First-principles data

According to hybrid DFT (HSE06), the point defect Ta_Co⁰ (next to 2 Co, 2 Ir, 6 Ru and 2 Ta) in TaRu3IrCo3 (space group P-4m2) (32-atom host supercell, chemical potentials taken from the elemental phases) (remark: doubtful: it includes the strain energy of another functional's geometry) has a defect formation enthalpy ΔHf of -1.9 eV. According to DFT-LDA, a neutral Pb vacancy in PbTe2 (space group Pa-3) (24-atom cell, Pb-rich) has a defect formation enthalpy ΔHf of 1.5 eV. At the DFT (r2SCAN) level, the point defect Vac_As⁰ (site 1 of 2) in La5YAs6 (space group C2/m) (36-atom host supercell, chemical potentials taken from the elemental phases) shows a defect formation enthalpy ΔHf of 3.7 eV. According to PET-OMAD-S (machine-learned potential), the point defect Vac_Zn⁰ (12-fold site) in CaZn2 (space group P63/mmc) (zinc-rich, 36 atoms/cell) has a defect formation enthalpy ΔHf of 1.1 eV. At the hybrid DFT (HSE06) level, the point defect Ag_Cu⁰ (next to 6 Ag and 5 Cu) in Ag3Cu4 (space group P1) (copper-rich, 35 atoms/cell) (remark: doubtful: it includes the strain energy of another functional's geometry) shows a defect formation enthalpy ΔHf of 0.1 eV. At the r2SCAN+D3(BJ) level, the point defect O_i⁰ in YIn7 (space group Fm-3m) (yttrium-rich, 32 atoms/cell) (remark: doubtful: it includes the strain energy of another functional's geometry) shows a defect formation enthalpy ΔHf of -2.9 eV. At the DFT (r2SCAN) level, the point defect Te_S⁰ (site 6 of 6) in Hf3Zr2S6Te4 (space group P1) (30-atom host supercell, chemical potentials taken from the elemental phases) (remark: doubtful: it includes the strain energy of another functional's geometry) shows a defect formation enthalpy ΔHf of 1.2 eV. According to r2SCAN+D3(BJ), the point defect Va_Ga⁰ (next to 2 Ga and 10 V) in V5Ga3 (space group I-4m2) (vanadium-rich, 32 atoms/cell) has a defect formation enthalpy ΔHf of 2.5 eV.